Nb2Mn3Al in P63/mmc by DFT (r2SCAN) → K0 113 GPa